formula, space group, system, functional, remark, average inverse relaxation time for phonon-defect scattering at 2 THz [ns⁻¹], average inverse relaxation time for phonon-defect scattering at 3 THz [ns⁻¹], average inverse relaxation time for phonon-defect scattering at 4 THz [ns⁻¹], average inverse relaxation time for phonon-defect scattering at 6 THz [ns⁻¹], average inverse relaxation time for phonon-defect scattering at 8 THz [ns⁻¹], average inverse relaxation time for phonon-defect scattering at 12 THz [ns⁻¹]
4H-SiC, No. 186, "Co_C defect, 4H polytype, Co displaced from the quasi-cubic C site into a vacancy-interstitial-like configuration, q = +1, defect density 1e20 cm^-3, without phonon-carrier scattering", PBEsol (partly with r2SCAN force constants) + T-matrix and Boltzmann transport, "the same calculation in r2SCAN missed its lab check on dopants that give free carriers; the defect's scattering is probably a little low; from a small supercell, whose images affect the defect strongly; rough, as a distortion around the defect is nearly unstable", 5.9, 110, 24, 230, 150, 150